Simulation summary

Hf1 Si1 Zn2 [P4/mmm] / DFT-r2SCAN / density: 9.103 g/cm³ / mean distance to the nearest neighbour: 2.743 Å / lattice constant a: 3.879 Å / lattice constant c: 4.089 Å / mean distance from the Hf site to its 12 nearest neighbours: 2.793 Å
Hf5 In1 [P4/mmm] / DFT-r2SCAN / resistivity times mean free path, ρλ (along c): 44.50 10⁻¹⁶ Ω m²
Ba2PdAgC [P4/mmm] / DFT-r2SCAN / energy of formation: -0.1 eV per atom
O6 Sc2 Sr3 [I4/mmm], under biaxial strain of -2.4% in the (001) plane / DFT-HSE06 / calculated band gap: 4.0 eV